First-principles data

- (001)-oriented CoPd2 surface (I4/mmm, tetragonal), 16.6 Å film: HSE06 work function 4.71 eV
- NaAgC2 (P4/mmm, tetragonal): PET-OMAD-S (machine-learned potential) lowest Γ-point phonon frequency excluding acoustic modes (imaginary reported as negative) 82.65 cm-1
- La3ScO (R-3m), N substituting for O, 1 in 7: LDA (remark: doubtful: it includes the strain energy of another functional's geometry) substitution energy E_sub 3.10 eV
- TaZn (P4/nmm): HSE03 calculated band gap E_g 0.00 eV
- (11-20)-oriented Mn4GaC2As surface (P-6m2, hexagonal), 4.4 Å film: PBEsol magnetic moment per atom 1.12 μB per atom
- Ca3ZnO4 (Pmn2_1, orthorhombic), N(O) defect (site 3 of 3), 1 in 16: HSE06 calculated ε(lowest unoccupied) − ε(highest occupied) 2.321 eV, net magnetic moment of the simulation cell (spin only) 1 μ_B, largest atomic spin magnetic moment 0.706 μ_B
- CuHg2GaTe4 (I-42m, tetragonal), P(Te) defect, 1 in 16: HSE06 calculated largest eigenvalue gap in the neighborhood of the Fermi level 0.614 eV, calculated ε(lowest unoccupied) − ε(highest occupied) 0.000 eV
- WMo2Se3Te3, Te(Se)^{0} defect (next to 3 Mo) in a sheet, 27-atom cell: PBEsol calculated largest eigenvalue gap in the neighborhood of the Fermi level 1.349 eV, calculated ε(lowest unoccupied) − ε(highest occupied) 1.349 eV
- Pb2Sb2O4ICl (Amm2): PBEsol static relative permittivity 30.4
- MnSeO4 (Cmcm, orthorhombic): r²SCAN magnetic moment per atom 0.83 μB per atom
- ScIn2N3 (P-3m1, trigonal): MACE-MPA-0 (machine-learned potential) Hill shear modulus 94.05 GPa, Young's modulus (Voigt–Reuss–Hill average) 236.6 GPa, C11 311.1 GPa, C12 106.6 GPa, C13 77.60 GPa, C33 319.3 GPa
- In6AlP4As3 (Cm, monoclinic), V(In)^{0} defect (site 5 of 6), 42-atom cell, from the pure elements: PBEsol energy of formation 3.08 eV